{"formula": "a-SiO2 (4.1 OH/nm²)", "case": "band of the O-H stretch of hydrogen-bonded OH bonded to Si (one mode per cell) at the reacting site after the step O-H* + O-MoOCl3* → (O)2MoOCl2* + HCl (earlier: MoOCl4 binds at O-H and loses Cl as HCl), slab model with a cell area of 1.5 nm²", "xc": "r²SCAN+rVV10", "remark": "such values missed their lab check in r2SCAN+rVV10; one small patch, and a learned potential made the glass; the product may have lower forms; rough for a hydrogen-bonded group", "Morse-corrected vibrational frequency [cm-1]": 3309}